DFT results

HfO2: monoclinic HfO2 with 3 C and 1 Ti added, and 1 Hf and 1 O removed, in charge state +2, structure 33a6e0
functional: PBEsol
energy relative to the starting structure: -2.00 eV

Si: silicon with 2 B and 1 Pt added, and 1 Si removed, in charge state −2, structure 46be5a
functional: PBEsol
energy relative to the starting structure: -1.19 eV